Task: estimate the GGA-PBE result for V<sub>6</sub>GaSi (space group Pm-3) (-1.5% equibiaxial strain in (001)).
Answer: calculated density 6.319 g/cm3, average nearest-neighbor distance 2.384 angstrom, shortest Ga–neighbor distance in the first coordination shell 2.646 angstrom, maximum distance from Ga to its first-shell neighbors 2.687 angstrom and (001) out-of-plane strain 1.680 %

Q: What does GGA-PBE give for β-CuBr (space group P6<sub>3</sub>mc)?
A: The calculated density is 5.093 g/cm3, the average nearest-neighbor distance is 2.471 angstrom, the lattice parameter a is 4.033 angstrom, the lattice constant c is 6.640 angstrom and the average nearest-neighbor distance at the 4-coordinate Br site is 2.477 angstrom.
As measured, it has a = 4.06, c = 6.66 Å (hexagonal, high-temperature phase above 384 C). As measured, CuBr (γ, F-43m) has a density of 5.132 g/cm³ (289 K, pycnometry).

Q: What does GGA-PBE give for NbNiSi (space group F-43m)?
A: The calculated density is 6.553 g/cm3, the average nearest-neighbor distance is 2.454 angstrom, the lattice parameter a is 5.668 angstrom and the average nearest-neighbor distance at the 4-coordinate Nb site is 2.454 angstrom.

Task: estimate the GGA-PBE result for K<sub>4</sub>GeCS<sub>6</sub> (space group P-62m).
Answer: calculated density 2.045 g/cm3, average nearest-neighbor distance 2.371 angstrom, lattice parameter a 6.941 angstrom, lattice constant c 8.437 angstrom and average K-site bond length (first coordination sphere) 3.256 angstrom